crystal & system & method & remark & ΔΔE_TS (covered − clean, each vs. gas phase) [eV] \\
\hline
H2O* → OH* + H* on Ru(0001) with 1.9 chd per nm² & 1.59 nm² cell, chd: 1,3-cyclohexadiene & optB88-vdW//rev-vdW-DF2 & the same calculation in rev-vdW-DF2 missed its lab check on clean surfaces' barriers; the clean surface's cell may differ in width & -0.11 \\
Langmuir–Hinshelwood step MoO2Br2* + B* → MoO2Br* + BBr* on the (110) surface of Mo precovered with 23.2 B per nm² & surface cell area 1.12 nm² & RPBE//rev-vdW-DF2 & - & 1.81 \\
reaction Rh(MeCp)(chd)* + O* → Rh(cyclo[C(CH2)CHCHCHCH])(chd)* + OH* on Rh(211) precovered with 7.9 O per nm² & 1.78 nm² cell, chd: 1,3-cyclohexadiene & rev-vdW-DF2 & this method missed its lab check on clean surfaces' barriers; the layer rearranges into a higher form than its reference, and a lower one may exist; it binds differently on the clean surface; the clean surface's cell may differ in width & 2.75 \\
the reaction Ir(hfac)(CO)2* → Ir(CF3C(O)CC(CF3)O)(CO)2* + H* on Ir(111) precovered with 4.3 C2H5 per nm² & 1.61 nm² cell, hfac: hexafluoroacetylacetonate & RPBE//rev-vdW-DF2 & the barrier may be too high, as the path starts above the reactants' lowest state & 2.72 \\